When holes in the valence band of CaGa2S4 (space group Cccm) is calculated with HSE06 + SOC, the Seebeck coefficient at 900 K (doping 1e+18 per cm³) is 731 μV/K, the Seebeck coefficient at 900 K (doping 1e+19 per cm³) is 533 μV/K, the Seebeck coefficient at 900 K (doping 1e+20 per cm³) is 336 μV/K and the Seebeck coefficient at 900 K (doping 1e+21 per cm³) is 149 μV/K.
We ran r2SCAN + SOC on electrons in Ba3Co(CN)3 (space group P63/m) (remark: The undoped crystal's own electrons and holes change the coefficient by 10 μV/K or more up to 10¹⁸ per cm³ at 600 K and up to 10¹⁹ at 900 K, and the second set's often at heavier doping and lower temperature too. Those values hang on the gap, and on giving electrons and holes the same relaxation time. r2SCAN usually makes a gap too narrow. HSE06 gives these bands a gap of 1.18 eV) and found that its Seebeck coefficient at 900 K (doping 1e+18 per cm³) is -160 μV/K, its Seebeck coefficient at 900 K (doping 1e+19 per cm³) is -396 μV/K, its Seebeck coefficient at 900 K (doping 1e+20 per cm³) is -255 μV/K and its Seebeck coefficient at 900 K (doping 1e+21 per cm³) is -111 μV/K.
We ran r2SCAN + SOC on holes in La2TiO5 (space group Pnma) and found that its Seebeck coefficient at 900 K (doping 1e+18 per cm³) is 799 μV/K, its Seebeck coefficient at 900 K (doping 1e+19 per cm³) is 601 μV/K, its Seebeck coefficient at 900 K (doping 1e+20 per cm³) is 402 μV/K and its Seebeck coefficient at 900 K (doping 1e+21 per cm³) is 203 μV/K.
We ran HSE06 + SOC on holes in the valence band of Sr3ZnO4 (space group Cmmm) and found that its Seebeck coefficient at 900 K (doping 1e+18 per cm³) is 858 μV/K, its Seebeck coefficient at 900 K (doping 1e+19 per cm³) is 659 μV/K, its Seebeck coefficient at 900 K (doping 1e+20 per cm³) is 462 μV/K and its Seebeck coefficient at 900 K (doping 1e+21 per cm³) is 270 μV/K.
We ran r2SCAN + SOC on free carriers (electrons) in Ca3Ga2P4 (space group C2/c) and found that its Seebeck coefficient at 900 K (doping 1e+18 per cm³) is -760 μV/K, its Seebeck coefficient at 900 K (doping 1e+19 per cm³) is -568 μV/K, its Seebeck coefficient at 900 K (doping 1e+20 per cm³) is -371 μV/K and its Seebeck coefficient at 900 K (doping 1e+21 per cm³) is -182 μV/K.
When holes in the valence band of Cu2ZrTeSeS (space group C2/m) is calculated with r2SCAN + SOC (remark: The undoped crystal's own electrons and holes change the coefficient by 10 μV/K or more up to 10¹⁹ per cm³ at 600 K and up to 10¹⁹ at 900 K, and the second set's often at heavier doping and lower temperature too. Those values hang on the gap, and on giving electrons and holes the same relaxation time. r2SCAN usually makes a gap too narrow. HSE06 gives these bands a gap of 0.70 eV), the Seebeck coefficient at 900 K (doping 1e+18 per cm³) is 130 μV/K, the Seebeck coefficient at 900 K (doping 1e+19 per cm³) is 172 μV/K, the Seebeck coefficient at 900 K (doping 1e+20 per cm³) is 149 μV/K and the Seebeck coefficient at 900 K (doping 1e+21 per cm³) is 53 μV/K.
When free carriers (electrons) in CaAg6F8 (space group R-3) is calculated with r2SCAN + SOC (remark: The undoped crystal's own electrons and holes change the coefficient by 10 μV/K or more up to 10¹⁸ per cm³ at 900 K, and the second set's often at heavier doping and lower temperature too. Those values hang on the gap, and on giving electrons and holes the same relaxation time. r2SCAN usually makes a gap too narrow. HSE06 gives these bands a gap of 2.36 eV), the Seebeck coefficient at 900 K (doping 1e+18 per cm³) is -528 μV/K, the Seebeck coefficient at 900 K (doping 1e+19 per cm³) is -361 μV/K and the Seebeck coefficient at 900 K (doping 1e+20 per cm³) is -176 μV/K.
When free carriers (electrons) in InAsF6 (space group R-3) is calculated with r2SCAN + SOC, the Seebeck coefficient at 900 K (doping 1e+18 per cm³) is -715 μV/K, the Seebeck coefficient at 900 K (doping 1e+19 per cm³) is -516 μV/K, the Seebeck coefficient at 900 K (doping 1e+20 per cm³) is -320 μV/K and the Seebeck coefficient at 900 K (doping 1e+21 per cm³) is -142 μV/K.
When free carriers (electrons) in LaSeF (space group P63/mmc) is calculated with HSE06 + SOC, the Seebeck coefficient at 900 K (doping 1e+18 per cm³) is -511 μV/K, the Seebeck coefficient at 900 K (doping 1e+19 per cm³) is -315 μV/K and the Seebeck coefficient at 900 K (doping 1e+20 per cm³) is -141 μV/K.
We ran r2SCAN + SOC on holes in the valence band of Sr6GaN5 (space group P63/mcm) (remark: The undoped crystal's own electrons and holes change the coefficient by 10 μV/K or more up to 10¹⁹ per cm³ at 600 K and up to 10²⁰ at 900 K, and the second set's often at heavier doping and lower temperature too. Those values, of which some even have their sign reversed, hang on the gap, and on giving electrons and holes the same relaxation time. r2SCAN usually makes a gap too narrow. HSE06 gives these bands a gap of 1.17 eV) and found that its Seebeck coefficient at 900 K (doping 1e+18 per cm³) is -306 μV/K, its Seebeck coefficient at 900 K (doping 1e+19 per cm³) is -227 μV/K, its Seebeck coefficient at 900 K (doping 1e+20 per cm³) is 316 μV/K and its Seebeck coefficient at 900 K (doping 1e+21 per cm³) is 188 μV/K.
We ran HSE06 + SOC on free carriers (electrons) in CuSiAsS (space group R3m) and found that its Seebeck coefficient at 900 K (doping 1e+18 per cm³) is -599 μV/K, its Seebeck coefficient at 900 K (doping 1e+19 per cm³) is -449 μV/K, its Seebeck coefficient at 900 K (doping 1e+20 per cm³) is -259 μV/K and its Seebeck coefficient at 900 K (doping 1e+21 per cm³) is -114 μV/K.
We ran HSE06 + SOC on holes in the valence band of ordered Mg0.125Zn0.875O (space group P3m1) and found that its Seebeck coefficient at 900 K (doping 1e+18 per cm³) is 804 μV/K, its Seebeck coefficient at 900 K (doping 1e+19 per cm³) is 605 μV/K, its Seebeck coefficient at 900 K (doping 1e+20 per cm³) is 408 μV/K and its Seebeck coefficient at 900 K (doping 1e+21 per cm³) is 217 μV/K.